compound & space group & system & functional & result \\
\hline
Nd2Os3B5 & C2 & - & r2SCAN meta-GGA & density 10.63 g/cm³; energy above competing phases -12 meV/atom; states at Fermi level 0.39 per eV per atom \\
Sr4Ti3GeO12 & P4/m & (100) surface & r2SCAN meta-GGA & surface energy 1.31 J/m² \\
Th$_{2}$CF & #166 & - & r²SCAN+rVV10 & net moment 0.00 μB per atom \\
Sc$_{2}$GeSe$_{4}$ & #227 & - & r²SCAN+rVV10 & volume 25.5 Å³ per atom \\
CuPt-ordered GaAlAs2 & R3m & - & r²SCAN+rVV10 & energy of formation -0.52 eV per atom \\
Cd7Zn24GeSiTe31 & R3m & - & r2SCAN meta-GGA & bulk modulus 47 GPa \\
NaGdTiO$_{4}$ & #57 & - & r2SCAN meta-GGA & volume 12.6 Å³ per atom \\
Zr$_{2}$S (301) surface & #62 & - & r²SCAN+rVV10 & work function 3.74 eV \\